Calculated properties

Calculations on Os at the Hf position in monoclinic HfO2 in #14 (charge 0, spin 1, about C1 symmetry, nucleus: O with 1 Os at 1.94 Å and 2 Hf at 2.06 to 2.17 Å, 1.94 Å from the atom with the most spin) with HSE06 hybrid DFT yield an oxygen-17 hyperfine interaction tensor eigenvalue closest to zero of -3.15 MHz, a ¹⁷O A-tensor eigenvalue of intermediate magnitude of 6.10 MHz, a ¹⁷O A-tensor eigenvalue of largest magnitude of -14.3 MHz and a core-polarization contribution to the ¹⁷O isotropic hyperfine coupling constant of 5.96 MHz.